Computed values

SnSiC4N8 [P-43m]
functional: LDA
remark: doubtful: it includes the strain energy of another functional's geometry
mixing energy relative to SiC2N4 and SnC2N4 in the Pn-3m structure: 0.291 meV per atom